Q: What does HISS give for HfFeCd4 (#216) (at the lattice parameters of HfFeZn4) (remark: doubtful: the gap is so narrow that the bands may be crossed or inverted)?
A: The calculated Eg is 0.11 eV.

Task: estimate the PBEsol result for Cr5Mo4Fe (#123).
Answer: calculated Eg 0.00 eV

Q: What does LDA give for FeIr3 (#194) (remark: not the ground state)?
A: The calculated Eg is 0.00 eV.

Task: estimate the MACE-MPA-0 (machine-learned potential) result for Sc3Ag2Cu (#164).
Answer: volume per atom 19.4 Å3/atom